Calculated properties

trigonal V₂CuCS₂ [No. 156]
functional: PBEsol
remark: without LO-TO splitting
maximum zone-center phonon frequency (no LO-TO splitting): 655 cm-1